Crystal	Space group	Method	B0 [GPa]	measured
AlN4Sc3	#166	SevenNet-0 (machine-learned potential)	221	-
As2GaIn3P2	#160	r2SCAN	66	-
wurtzite CdTe	#186	PBEsol+D3(BJ)	48	CdTe (zincblende, F-43m): bulk modulus = 42.5 GPa (ultrasonic)
wurtzite AsIn	#186	WC	57	AsIn (F-43m): bulk modulus = 58.4 GPa